Calculated properties

With r2SCAN+U, we obtain for RbNiPdF6 (C2) an energy above hull of 68 meV/atom and a density of 3.95 g/cm³. Calculations on C15 HfW2 (Fd-3m) with r2SCAN yield a mean Bader basin volume (Hf) of 14.3 Å³ and a mean Bader basin volume (W) of 20.2 Å³. Calculations on NaHgNpCl6 (No. 149) with r2SCAN+rVV10 yield an effective density of valence states at 300 K of 5.3e+20 per cm³, a distance to the next valence band of its spin of 1.12 eV and a distance to the valence top of the other spin of 2.47 eV. With r2SCAN with spin–orbit coupling, we obtain for spinel cadmium indium selenide (No. 227) a valence spin splitting of 0.00 meV, a valence spin splitting coefficient α of 0.00 eV Å, a conduction spin splitting of 0.00 meV and a conduction spin splitting coefficient α of 0.00 eV Å. Calculations on CsInSe2 (C2/c) with r2SCAN+rVV10 yield an elastic constant (C44) of 7.7 GPa, an elastic constant (C55) of 7.7 GPa, an elastic constant (C66) of 19.0 GPa, an elastic constant (C15) of 0.1 GPa, an elastic constant (C25) of 0.1 GPa and an elastic constant (C35) of 0.1 GPa. Calculations on La2Ru4Ge3P (No. 99) with r2SCAN yield a formation energy of -0.85 eV/atom. Calculations on Sb2OS2 (P4/nmm) with r2SCAN+rVV10 yield an energy above hull of 69 meV/atom, a cohesive energy of 3.55 eV/atom, a density of 5.40 g/cm³ and a formation energy with spin-orbit coupling of -0.618 eV/atom. As measured, Sb2OS2 (kermesite, P-1) has a density of 4.68 g/cm³. Calculations on YScMgAl (No. 216) with r2SCAN yield a volume of 22.9 Å³/atom. With r2SCAN+rVV10, we obtain for K2PdVSe4 (No. 70) an absorption of a small sphere in water (400 to 700 nm) of 14 μm²/μm³ and an absorption of a small sphere in water (700 to 1350 nm) of 4.5 μm²/μm³. Calculations on Sr3Pt2Cu4 (No. 12) with r2SCAN (remark: metallic, and in good metals electrons carry most of the heat) yield a bulk over shear modulus of 2.26, a longitudinal sound speed of 3.69 km/s, a transverse sound speed of 1.95 km/s, a mean sound speed of 2.18 km/s, a Debye temperature of 231 K and a minimum lattice thermal conductivity of 0.53 W/(m K). Calculations on SnTa2O6 (No. 12) with r2SCAN yield an electrons per atom (filled shells, Sn 5s) of 1.9, a band centre from the valence band top (filled shells, Sn 5s) of -3.87 eV, an electrons per atom (filled shells, Sn 5p) of 0.8, a band centre from the valence band top (filled shells, Sn 5p) of -4.61 eV, an electrons per atom (filled shells, Ta 5d) of 2.4 and a band centre from the valence band top (filled shells, Ta 5d) of -5.30 eV. Calculations on RuRhGaGe (F-43m) with r2SCAN yield an electrons per atom (filled shells, Ga 4p) of 2.0, a band centre from the Fermi level (filled shells, Ga 4p) of -5.13 eV, an electrons per atom (filled shells, Ge 4s) of 1.3, a band centre from the Fermi level (filled shells, Ge 4s) of -10.16 eV, an electrons per atom (filled shells, Ge 4p) of 2.5 and a band centre from the Fermi level (filled shells, Ge 4p) of -5.33 eV. Calculations on Ca3Y3Sn4 (Amm2) with r2SCAN yield an elastic constant (C44) of 32.0 GPa, an elastic constant (C55) of 38.3 GPa and an elastic constant (C66) of 42.1 GPa. Calculations on La2Co3Ga (No. 69) with r2SCAN yield a mean Bader charge (La) of 1.39 e, a mean Bader charge (Co) of -0.72 e and a mean Bader charge (Ga) of -0.62 e. With r2SCAN, we obtain for RhIrCuSn (F-43m) an electrons per atom (filled shells, Rh 4d) of 8.5, a band centre from the Fermi level (filled shells, Rh 4d) of -2.50 eV, an electrons per atom (filled shells, Ir 5d) of 8.3, a band centre from the Fermi level (filled shells, Ir 5d) of -2.75 eV, an electrons per atom (filled shells, Cu 3d) of 9.7 and a band centre from the Fermi level (filled shells, Cu 3d) of -2.40 eV. With r2SCAN, we obtain for NbPt8 (No. 139) a plasma frequency of 5.70 eV, a rms Fermi velocity of 4.72 ×10⁵ m/s, a resistivity times mean free path of 8.31 ×10⁻¹⁶ Ω m², a lowest plasma frequency of 5.60 eV, a highest plasma frequency of 5.89 eV and a resistivity times mean free path along best axis of 7.88 ×10⁻¹⁶ Ω m². Calculations on difluorobenzene (C6H4F2) (No. 14) with r2SCAN+rVV10 yield a volume of 9.8 Å³/atom. With HSE06, we obtain for KYTiO4 (No. 57) a theoretical band gap of 4.03 eV. Calculations on Sr2PtSi2 (No. 12) with r2SCAN yield an elastic constant (C46) of 12.6 GPa. With r2SCAN, we obtain for Ba2Ag2Zn15 (No. 166) an elastic constant (C11) of 113 GPa, an elastic constant (C12) of 48.5 GPa, an elastic constant (C13) of 41.1 GPa, an elastic constant (C33) of 91.1 GPa, an elastic constant (C44) of 27.9 GPa and an elastic constant (C14) of 0.3 GPa. With r2SCAN, we obtain for RhPt (No. 141) a permittivity at 633 nm (ε1) of -33 and a permittivity at 633 nm (ε2) of 28. With r2SCAN, we obtain for V2CrNi (No. 123) a net magnetic moment of 0.41 μB/atom. Calculations on C18H18Cl2N2 (No. 14) with r2SCAN+rVV10 yield a mean Bader basin volume (C) of 9.8 Å³, a mean Bader basin volume (H) of 6.6 Å³, a mean Bader basin volume (N) of 15.3 Å³ and a mean Bader basin volume (Cl) of 31.3 Å³. Calculations on Y12Ni6Zn (Im-3) with r2SCAN yield an elastic constant (C11) of 87.9 GPa, an elastic constant (C12) of 39.9 GPa and an elastic constant (C44) of 24.3 GPa.